First-principles data

## SiH(OH)2–GeH3 + H2O (aqueous Si–Ge cleavage, SiGe cluster model), neat H₂O, 3 added explicit H₂O, direct route other than the lowest-lying one located, no intermediate adduct
ωB97M-V/SMD//B3LYP-D4 results
remark: this method missed its lab check; ωB97M-V's barriers for Ge and SiGe are far above those from measured etch rates
Gibbs free energy of activation ΔG‡ at 25 °C for the greatest climb from the reactants or any previously reached minimum: 78.6 kJ mol⁻¹

## Si-N cleavage reaction in silicon nitride wet etching by aqueous OH⁻ (model cluster Si(NH2)3-NHSiH3), explicit solvation by 3 further H2O, 1 mol dm⁻³ etchant, associative mechanism as an alternative to the lowest route found
ωB97M-V/SMD//B3LYP-D4 results
remark: this method missed its lab check; ωB97M-V's Si-N barriers are far below those from measured etch rates
Gibbs free energy of activation ΔG‡ at 25 °C for the greatest climb from the reactants or any previously reached minimum: 69.6 kJ mol⁻¹